Calculated properties

- amorphous InGaZnO4, Ga atom (neighbours O at 1.79, 1.85, 1.88 and 1.92 Å; nearest metal Ga at 3.09 Å; 2.33 Å from the defect) at interstitial H (charge +1; as a hydroxyl; nearest metals Zn at 2.2 Å, Ga at 2.3 Å, In at 2.4 Å, In at 2.6 Å and Zn at 2.7 Å): r2SCAN (remark: not checked against measurements; a learned potential made the glass; without the cell's charged background, about 0.2 eV higher per unit of positive charge; with the core hole its sign may differ) initial-state contribution to the Ga 1s binding energy shift from the average over Ga atoms in the defect-free film 0.57 eV, initial-state Ga 1s core-level binding energy shift relative to the same atom in the defect-free structure 0.53 eV